DFT results

DFT-r2SCAN gives AuGaS2 (space group R-3m) a cell volume per atom of 20.1 Å^3/atom.
DFT-PBEsol predicts that SrPtSeO6 (space group P312, No. 149) has a calculated VBM–CBM gap of 2.14 eV.